| compound | space group | functional | density [g/cm³] | energy above competing phases [meV/atom] | cohesive energy [eV/atom] |
|---|---|---|---|---|---|
| Cu2MoO4 | I41/amd | r2SCAN | 0.88 | 166 | 4.79 |
| Li<sub>3</sub>LuO<sub>3</sub> | R-3c, #167 | r2SCAN | 4.98 | 103 | 5.08 |
| Cs<sub>4</sub>CaCr<sub>3</sub>Cl<sub>12</sub> | Im-3, #204 | r2SCAN | 3.47 | 5 | 3.56 |
| RbAgF6 | R-3 | r2SCAN | 4.08 | -41 | 2.63 |